Task: estimate the DFT (r2SCAN) result for Ca3In2As4 [C2/m].
Answer: highest zone-centre vibration of the computed cell 231.8 cm⁻¹

Task: estimate the hybrid DFT (HSE06) result for potassium hexafluoroplumbate [P-3m1].
Answer: highest zone-centre vibration of the computed cell 531.6 cm⁻¹

Task: estimate the PET-MAD-S 1.6 (machine-learned potential) result for Fr2RbBiH5F [I4mm].
Answer: highest zone-centre vibration of the computed cell 1466 cm⁻¹

Q: What does PET-MAD-S 1.6 (machine-learned potential) give for K2NaInF6 [Fm-3m]?
A: The highest zone-centre vibration of the computed cell is 536.0 cm⁻¹.

Q: What does MACE-MPA-0 (machine-learned potential) give for α-BaZrP2O8 [C2/m]?
A: The highest zone-centre vibration of the computed cell is 1127 cm⁻¹.

Task: estimate the DFT (r2SCAN) result for InAl3P2Bi2 [Amm2].
Answer: highest zone-centre vibration of the computed cell 368.1 cm⁻¹

Task: estimate the PET-MAD-S 1.6 (machine-learned potential) result for Rb2PbBrI3 [Immm].
Answer: highest zone-centre vibration of the computed cell 113.0 cm⁻¹

Task: estimate the PET-OMat-S (machine-learned potential) result for MgCdIn [F-43m].
Answer: highest zone-centre vibration of the computed cell 183.2 cm⁻¹

Task: estimate the PET-MAD-S 1.6 (machine-learned potential) result for PtGaGe [F-43m].
Answer: highest zone-centre vibration of the computed cell 200.2 cm⁻¹

Task: estimate the DFT (r2SCAN) result for RbNa2CuS2 [I4/mmm].
Answer: highest zone-centre vibration of the computed cell 431.3 cm⁻¹

Task: estimate the r2SCAN+D3(BJ) result for LaY3TeSe3At4 [Cm] (remark: doubtful: the cells may differ in a second way, such as a distortion that only some of them made, so their differences needn't come from the stated change).
Answer: highest zone-centre vibration of the computed cell 215.2 cm⁻¹

Task: estimate the SevenNet-l3i5 (machine-learned potential) result for Ti4ZnCoN2 [Amm2].
Answer: highest zone-centre vibration of the computed cell 565.4 cm⁻¹

Task: estimate the MACE-MPA-0+D3(BJ) (machine-learned potential) result for tellurium dioxide [P42/mbc].
Answer: highest zone-centre vibration of the computed cell 777.0 cm⁻¹

Q: What does SevenNet-l3i5 (machine-learned potential) give for MgAgS2O6 [C2/m]?
A: The highest zone-centre vibration of the computed cell is 1065 cm⁻¹.

Task: estimate the DFT (r2SCAN) result for Zn3CdSe4 [Amm2].
Answer: highest zone-centre vibration of the computed cell 224.2 cm⁻¹ and energy of mixing from CdSe and ZnSe in the P42/mnm structure 15.47 meV/atom

Q: What does DFT (PBEsol) give for defect stannite zinc gallium selenide [I-42m]?
A: The highest zone-centre vibration of the computed cell is 267.9 cm⁻¹.

Task: estimate the SevenNet-l3i5 (machine-learned potential) result for Al3Te2Se [C2/m].
Answer: highest zone-centre vibration of the computed cell 261.4 cm⁻¹

Q: What does DFT (r2SCAN) give for K6Au2SeS3 [R3]?
A: The highest zone-centre vibration of the computed cell is 342.9 cm⁻¹ and the energy of mixing from K3AuSe2 and K3AuS2 in the R-3c structure is 1.352 meV/atom.

Task: estimate the DFT (PBEsol) result for potassium thiogallate [C2/c].
Answer: highest zone-centre vibration of the computed cell 383.5 cm⁻¹

Q: What does PET-OMAD-S (machine-learned potential) give for Ti6AlInN2 [Fm-3m]?
A: The highest zone-centre vibration of the computed cell is 636.6 cm⁻¹ and the energy of mixing from Ti3InN and Ti3AlN in the Pm-3m structure is 3.423 meV/atom.

Task: estimate the r2SCAN+D3(BJ) result for In2Al4Se5S [Cm].
Answer: highest zone-centre vibration of the computed cell 449.8 cm⁻¹ and energy of mixing from InAl2S3 and InAl2Se3 in the C2/m structure -3.372 meV/atom

Q: What does PET-MAD-S 1.6 (machine-learned potential) give for Ge2Sn5C [Amm2]?
A: The highest zone-centre vibration of the computed cell is 630.2 cm⁻¹.

Task: estimate the hybrid DFT (HSE06) result for CaC2N2Se2 [C2/c].
Answer: highest zone-centre vibration of the computed cell 2123 cm⁻¹

Task: estimate the DFT (PBEsol) result for LaCN2Cl [P21/m].
Answer: highest zone-centre vibration of the computed cell 2043 cm⁻¹

Task: estimate the DFT (r2SCAN) result for zinc-blende gallium nitride.
Answer: highest zone-centre vibration of the computed cell 686.1 cm⁻¹

Q: What does SevenNet-0 (machine-learned potential) give for YHfSb [I4/mmm]?
A: The highest zone-centre vibration of the computed cell is 158.5 cm⁻¹.

Task: estimate the PET-MAD-S 1.6 (machine-learned potential) result for CuAlI4 [I-4].
Answer: highest zone-centre vibration of the computed cell 337.6 cm⁻¹

Task: estimate the PET-OMat-S (machine-learned potential) result for Ag4SeS3 [Pm].
Answer: highest zone-centre vibration of the computed cell 290.5 cm⁻¹

Q: What does PBEsol+D3 give for Cu2HgSiSe2S2 [Fmm2]?
A: The highest zone-centre vibration of the computed cell is 483.2 cm⁻¹ and the energy of mixing from Cu2HgSiS4 and Cu2HgSiSe4 in the I-42m structure is 5.165 meV/atom.

Task: estimate the hybrid DFT (HSE06) result for BaHOAt [C2/m].
Answer: highest zone-centre vibration of the computed cell 3810 cm⁻¹

Q: What does HSE06+D3(BJ) give for In2Ga2Te5Se [Cm]?
A: The highest zone-centre vibration of the computed cell is 248.8 cm⁻¹ and the energy of mixing from InGaSe3 and InGaTe3 in the Cmc21 structure is 18.61 meV/atom.

Q: What does MACE-MPA-0 (machine-learned potential) give for Sr2As [I4/mmm]?
A: The highest zone-centre vibration of the computed cell is 143.1 cm⁻¹.